SOGGA gives Y2O2ClBr (P4mm) a volume of 17.7 Å3/atom. rev-vdW-DF2 predicts that Mg3Zn4S5Se2 (R3m) ([0001], [11-20] shear strain component = +1.2%) has a computed minimum direct band gap of 1.681 eV. DFT (r2SCAN) predicts that MgV4GaC2 (P-6m2) has a formation energy of -0.47 eV per atom. r2SCAN+rVV10 gives Fe2Ga2Ge (P-3m1) (remark: not the ground state) a volume of 14.6 Å3/atom. PET-MAD-S 1.6 (machine-learned potential) gives In2Al5As7 (R3m) a shear modulus (VRH average) of 34.63 GPa, a Young's modulus (Voigt–Reuss–Hill average) of 88.05 GPa, a C11 of 116.0 GPa, a C12 of 41.23 GPa, a C13 of 33.41 GPa and a C33 of 129.1 GPa. SevenNet-l3i5 (machine-learned potential) gives SrPbC4N4S4 (C2) a volume of 19.9 Å3/atom. DFT (PBEsol) gives V4Fe5CoAl2 (I4/mmm) a volume of 11.4 Å3/atom. hybrid DFT (HSE06) predicts that SnSi4Ge5 (Imm2) has a reciprocal of the direction-averaged inverse hole effective mass of 0.159 m₀. MACE-MPA-0 (machine-learned potential) predicts that Ag2In2TeSe3 (C2) has a volume of 30.6 Å3/atom. DFT (PBEsol) predicts that TiRu2RhAl2 (Cmmm) (-1.2% strain applied along the [010] axis) has a volume of 13.4 Å3/atom. DFT (PBEsol) gives La2YTl3S3TeSe2 (P1) a volume of 29.3 Å3/atom. hybrid DFT (HSE06) predicts that Ba4Mg2BiAsSb2 (Pm) has a computed minimum direct band gap of 1.205 eV.